Simulation summary

## SrBiO3 [#148]
PBEsol results
bulk elastic modulus: 108 GPa

## CdHfF6 (001) surface [#225], 4.2 Å slab
HSE06 results
specific surface energy: 0.34 J/m^2

## Nb3TiC2Ge2 [#156], neutral titanium-on-niobium antisite (site 2 of 3), 32-atom supercell, referenced to the pure elements
MACE-MPA-0 (machine-learned potential) results
defect formation enthalpy ΔHf: -0.75 eV

## Ba3CaAg4Se2Te2F4 [#107]
r2SCAN results
electron band mass: 0.31 m0